formula  case  method  remark  solute segregation energy from its most stable site in bulk Cu to the most favourable segregation site (negative for exothermic segregation) [eV]
Mn at the Σ27 (115)[1-10] symmetric tilt grain boundary in fcc Cu  GB solute coverage = 1.0 atoms nm⁻²  RPBE  the same calculation in r2SCAN missed its lab check; may depend on the cell's size  -0.19